DFT-LDA run on ZrTi2C3 (space group I4/mmm), (110) surface, 8.9 Å film finished: electron work function = 4.5 eV
rMS-RPBEl run on MnPdTe (space group R3m, #160), substitutional Fe on the Mn site, 1 in 8 (remark: doubtful: it includes the strain energy of another functional's geometry) finished: substitution energy E_sub = 1.1 eV
r2SCAN+rVV10 run on Ti5CuAl4 (space group P4/mmm, #123), neutral Cu monovacancy, 40-atom cell, from the pure elements finished: defect formation energy = 1.8 eV
vdW-DF-cx run on ScZrN2 (space group P4/mmm, #123) (remark: doubtful) finished: DOS near E_F (about ±0.4 eV) = 0.235 states/eV per atom